RPBE//r²SCAN+rVV10 run on H-covered Si(001)-(2×1) with rebonded SB step edges, apart from the reacting sites, reaction GeH3* + H* → GeH2* + H2(g) (elimination from an adsorbed fragment; the group's H leaves with the other site's H, and its Ge atom bonds to that site) at two neighbouring rebonded atoms at a step's foot (Si-GeH3 and Si-H), 4.73 nm² cell (remark: not checked against measurements) finished: activation energy = 2.64 eV, reverse reaction barrier relative to the adsorbed product state = 1.74 eV
rev-vdW-DF2//r²SCAN+rVV10 run on amorphous SiO2 surface bearing 4.1 OH groups per nm², reaction O-H* + Ru(tmm)(CO)3 → O-Ru(CO)3(tmm·H)* (Ru(tmm)(CO)3 = tricarbonyl(trimethylenemethane)ruthenium), 1.45 nm² cell (remark: r2SCAN+rVV10 missed its lab check on barriers; one patch of a glass that a learned potential made; the reference surface relaxed to a lower form; the slab has a lower form) finished: barrier height measured from the adsorbed state = 0.96 eV, energy of the transition state with respect to the separated reactants = 0.24 eV
RPBE//r²SCAN+rVV10 run on Si0.5Ge0.5(100) 2×1 with a single H bonded to each dimer atom, etch step (*Ge)(*GeH)(*Si)SiH + H2O(g) → (*Ge)(*Si)SiH(OH) + *GeH2 (H2O breaking the Si-Ge dimer bond), at a site where one Si atom starts bonded to H at 1.49, Si at 2.36, Ge at 2.40, Ge at 2.45 Å, 1.22 nm² cell (remark: r2SCAN+rVV10 missed its lab check on barriers; one random arrangement of the alloy) finished: barrier height measured from the adsorbed state = 1.21 eV, E_TS − E_separated reactants = 1.30 eV, activation barrier in the reverse direction = 1.50 eV, overall barrier height, max(E_j − E_i) for state j after state i = 1.30 eV
HSE06-D3(BJ)//r²SCAN+rVV10 run on bare beta-Si3N4(0001), reaction HfCl4 → HfCl3* + Cl* (dissociative adsorption), 1.50 nm² cell (remark: r2SCAN+rVV10 missed its lab check on barriers; a higher saddle may lie on the way; other bonds change too; the saddle covers only a later part of the step) finished: E_a (relative to the path's starting point) = 1.66 eV, E_TS − E(separated reactants) = -4.04 eV, ΔE‡_rev = 2.21 eV
rev-vdW-DF2//r²SCAN+rVV10 run on amorphous HfO2 with 6.7 OH per nm², reaction O-H* + HfCp(OMe)3 → O-Hf(C5H5)(OMe)2* + MeOH (HfCp(OMe)3 = (cyclopentadienyl)trimethoxohafnium), 1.19 nm² cell (remark: r2SCAN+rVV10 missed its lab check on barriers; one patch of a glass that a learned potential made) finished: barrier height measured from the adsorbed state = 0.78 eV, energy of the transition state with respect to the separated reactants = -1.50 eV
optB88-vdW//r²SCAN+rVV10 run on amorphous Al2O3 surface bearing 7.2 OH groups per nm², reaction O-H* + WOCl4 → O-WOCl3* + HCl, 1.11 nm² cell (remark: r2SCAN+rVV10 missed its lab check on barriers; a higher saddle may lie on the way; includes a surface proton's move; one patch of a glass that a learned potential made; other bonds change too; the slab has a lower form) finished: barrier height measured from the adsorbed state = 0.39 eV